Computed values

Within r²SCAN+rVV10, Ba3BiN (Pm-3m) is found to have a calculated density of 6.30 g cm⁻³, an energy above the lowest-energy combination of other phases of 62 meV atom⁻¹ and an E_coh per atom of 3.83 eV per atom.
Within r²SCAN+rVV10, rhombohedral magnesium hafnium titanium oxide (Mg₂HfTiO₆) (R3) is found to have a calculated density of 5.77 g cm⁻³, an energy above the lowest-energy combination of other phases of 45 meV atom⁻¹ and an E_coh per atom of 6.60 eV per atom.
KMn2SbSe (Cmcm) was studied in r²SCAN+rVV10, where its calculated density equals 4.40 g cm⁻³, its energy above the lowest-energy combination of other phases equals -21 meV atom⁻¹ and its E_coh per atom equals 3.43 eV per atom.
Within r²SCAN+rVV10, orthorhombic BaAc₂Te₂Se (Immm) is found to have a calculated density of 7.03 g cm⁻³, an E_coh per atom of 4.92 eV per atom and a density of states at the Fermi energy of 0.442 per eV per atom.
Within DFT (PBEsol), monoclinic Cs-Pt-Au compound Cs₄PtAu₃ (C2/m) is found to have a calculated density of 7.40 g cm⁻³ and a density of states at the Fermi energy of 0.36 per eV per atom.
Within r²SCAN+U, monoclinic lithium nickel manganese oxide (Li₁₀Ni₂Mn₃O₁₅) (C2/m) is found to have a calculated density of 4.05 g cm⁻³ and an energy above the lowest-energy combination of other phases of 1 meV atom⁻¹.
Within DFT (r2SCAN), Sr2ZnP2 (Ibam) is found to have a calculated density of 4.01 g cm⁻³, an energy above the lowest-energy combination of other phases of -58 meV atom⁻¹ and an E_coh per atom of 3.48 eV per atom.
α-CdUO₄ was studied in r²SCAN+U, where its calculated density equals 9.10 g cm⁻³ and its energy above the lowest-energy combination of other phases equals 20 meV atom⁻¹.
tetragonal lanthanum thorium phosphide (LaThP₂) (P4/mmm) was studied in DFT (PBEsol), where its calculated density equals 7.09 g cm⁻³ and its density of states at the Fermi energy equals 0.37 per eV per atom.
clinopyroxene MgGeO₃ (C2/c) was studied in DFT (r2SCAN), where its calculated density equals 4.43 g cm⁻³, its energy above the lowest-energy combination of other phases equals -8 meV atom⁻¹ and its E_coh per atom equals 5.17 eV per atom. Measurements on MgGeO3 (ilmenite, R-3) find a density of 4.97 g/cm³.
Within r²SCAN+rVV10, K2AlF5 (P4/mmm) is found to have a calculated density of 2.66 g cm⁻³ and an E_coh per atom of 4.81 eV per atom. In the lab, K2AlF5 (K2AlF5-2, orthorhombic Pbcn) shows a density of 2.959 g/cm³ (single crystal, 293 K, X-ray density, single-crystal X-ray diffraction).
Na2SrHgSb2 (P21/m) was studied in r²SCAN+rVV10, where its calculated density equals 5.47 g cm⁻³, its energy above the lowest-energy combination of other phases equals 13 meV atom⁻¹, its E_coh per atom equals 2.45 eV per atom and its density of states at the Fermi energy equals 0.02 per eV per atom.
orthorhombic GeTe (Imm2) was studied in optB86b-vdW, where its calculated density equals 6.11 g cm⁻³ and its energy above the lowest-energy combination of other phases equals -52 meV atom⁻¹. When GeTe (rhombohedral, R3m) is measured, the density is 6.19 g/cm³.
Within r²SCAN+rVV10, hexagonal cesium molybdenum sulfide (Cs₂Mo₃S₃) (P6̄m2) is found to have a calculated density of 5.38 g cm⁻³, an energy above the lowest-energy combination of other phases of 74 meV atom⁻¹, an E_coh per atom of 4.49 eV per atom and a density of states at the Fermi energy of 0.39 per eV per atom.
trigonal RbMg₂As₂H (P3m1) was studied in DFT (r2SCAN), where its calculated density equals 3.19 g cm⁻³.
cubic palladium silver hydride (Pd₃AgH) (Pm3̄m) was studied in DFT (PBE), where its calculated density equals 10.77 g cm⁻³, its energy above the lowest-energy combination of other phases equals -16 meV atom⁻¹, its E_coh per atom equals 3.26 eV per atom and its density of states at the Fermi energy equals 0.79 per eV per atom.